According to DFT (PBEsol), the VSnH (11-20) surface (space group No. 187) (6.5 Å slab) has a density of states within about 0.2 eV of the Fermi level of 0.764 states/eV per atom.